First-principles data

1. tetragonal Pb₂HfZrO₆ (P4/mmm, tetragonal): r2SCAN E_f -2.77 eV/atom